Crystal; Space group; Case; Functional; Remark; Result
Co2GaGe; P4/mmm; -; r²SCAN; -; "Curie point temperature 336 K; mean-field critical temperature 435 K; θ_CW 435 K; magnon bandwidth W 607 meV"
V3SiC2; P6_3/mmc; -; r²SCAN; metallic, and in good metals electrons carry most of the heat; "κ_e (Wiedemann–Franz, 300 K) 18 W m-1 K-1; bulk-to-shear modulus ratio 1.80; longitudinal wave speed c_L 8.71 km s⁻¹; transverse sound velocity 4.92 km s⁻¹; mean sound velocity v_m 5.47 km s⁻¹; characteristic Debye temperature Θ 745 K; κ_L,min 2.2 W m-1 K-1"
WTeO6; P2_1/c; -; r²SCAN; -; "O 2p orbital occupancy per atom 4.9; barycentre of the filled part of the O 2p band referenced to the valence band edge E_v -2.47 eV"
Ba3In2SnBi6; P-3m1; 119Sn Mössbauer parameters; r2SCAN+rVV10; -; "δ(Sn) relative to CaSnO3 or SnO2 2.88 mm/s; QS(Sn) 0.40 mm/s; main component V_zz of the EFG tensor at Sn -4.85 ×10²¹ V/m²; quadrupole asymmetry parameter for tin 0.00"